compound	symmetry	case	measured	theory	remark	heat of formation [eV per atom]
Zr-Ta-Pd compound ZrTaPd₈	Cmmm	-	-	DFT-LDA	-	-0.25
La2PtAuGa4Al8	I4/mmm	-	-	PET-OMat-S (machine-learned potential)	-	-0.58
Co-Ag-Cu compound Co₃Ag₂Cu₂	I4mm	-	-	r2SCAN meta-GGA	-	0.22
Pd₅InSb (palladium indium antimonide)	P4/mmm	-	-	r2SCAN meta-GGA	-	-0.51
C7H7IN2O	P-1	-	-	rVV10	-	-0.25
In₃BP₄	Amm2	-	-	SCAN+rVV10	-	-0.06
CdSe	P63/mmc	started as C2/m	CdSe (α, P63mc): formation enthalpy -142 kJ/mol (298.15 K, third-law evaluation of vapour pressures, Knudsen torsion effusion)	HSE06+D3(BJ)	-	-0.59
In₅GaAs₃Sb₃	P3m1	-	-	DFT-LDA	doubtful: it includes the strain energy of another functional's geometry	-0.11
S₇O₆F₃₀	R3̄	-	-	r²SCAN+rVV10	-	-1.67
gallium vanadate (GaVO₄)	Cmmm	-	-	DFT-LDA	-	-2.35
Fe-Co compound Fe₇Co	Fm3̄m	-	-	r²SCAN+rVV10	-	0.09
MoSnPtS6	P3m1	-	-	SCAN	doubtful: it includes the strain energy of another functional's geometry	-0.49